Simulation summary

Q: What does HSE06 give for a (010)-oriented film of Mn<sub>2</sub>Rh<sub>3</sub>Ge (manganese rhodium germanide) (roughly 13 angstroms thick, using the ordered phase's crystallographic axes, outermost manganese atoms replaced by iron)?
A: The work function is 4.7 eV.

Q: What does rVV10 give for ScAsS<sub>3</sub> (No. 11)?
A: The electron effective mass is 0.64 m_e.